Simulation summary

| Compound | System | Method | Effective coordination number of Zr | Mean bond distance of Zr to its bonded neighbours [Å] | Effective coordination number of O | Mean bond distance of O to its bonded neighbours [Å] |
|---|---|---|---|---|---|---|
| antipolar Pbca phase of ZrO$_{2}$ | epitaxially strained to the (101) plane of the polar phase at +3% biaxial strain, in its own lowest-energy orientation | r2SCAN+rVV10 | 6.8 | 2.160 | 3.4 | 2.159 |